DFT results

compound & space group & case & theory & remark & result \\
\hline
NaCaSbTe$_{3}$ & Imm2 & - & r2SCAN+rVV10 & - & calculated density 5.03 g cm⁻³; E$_{compound}$ − E$_{competing}$ phases 39 meV atom⁻¹; cohesive energy 3.23 eV per atom \\
HfSiPO$_{2}$N$_{3}$ & P2$_{1}$/c & - & r²SCAN & - & V/N 10.7 A^3/atom \\
EuIn$_{17}$SbSe$_{8}$S$_{9}$ & P3m1 & - & r2SCAN+rVV10 & the magnetic order is undecided & largest local moment 6.82 Bohr magnetons; saturation magnetisation μ_0M_s 0.07 T; E(lowest non-FM order) − E(FM) 0.0 meV per magnetic atom \\
TaFeRuAl & F-43m & - & r²SCAN & - & magnetic moment per atom 0.00 μB/atom \\
barium aluminum arsenide BaAl$_{2}$As$_{2}$ & P6$_{3}$/mmc & - & LDA & - & magnetic moment per atom 0.00 μB/atom \\
lithium bismuth tin oxide Li$_{3}$BiSn$_{2}$O$_{8}$ & P4$_{3}$2$_{1}$2 & - & HSE & - & calculated VBM–CBM gap 3.33 eV \\
lanthanum titanium tantalum nitride La$_{2}$TiTa$_{3}$N$_{8}$ & Cm & - & GGA-PBEsol & - & magnetic moment per atom 0.00 μB/atom \\
(130)-oriented Ta$_{29}$AsN$_{50}$ surface & Cm & - & r²SCAN & - & surface energy γ 1.47 J/m^2 \\
scandium hafnium titanium nitride Sc$_{2}$Hf$_{5}$Ti$_{2}$N$_{10}$ & C2/m & - & r²SCAN & - & V/N 11.6 A^3/atom \\
La-Pt-Ga compound LaPtGa$_{6}$ & P4/mmm & - & r²SCAN & - & calculated density 8.21 g cm⁻³; E$_{compound}$ − E$_{competing}$ phases -17 meV atom⁻¹; cohesive energy 3.98 eV per atom; DOS at E$_{F}$ 0.30 per eV per atom \\
sodium zinc sulfide Na$_{2}$Zn$_{11}$S$_{12}$ & P$\bar{4}$m2 & gap: HSE06, wavelength: 589, thickness: 500 & r2SCAN+rVV10 with independent particles and HSE06's gap, where absorption reaches 1 per μm & - & absorption onset (α = 1 μm⁻¹) 3.41 eV \\
lithium strontium cadmium arsenide Li$_{2}$SrCdAs$_{2}$ & P$\bar{3}$m1 & - & r2SCAN+rVV10 & - & magnetic moment per atom 0.00 μB/atom \\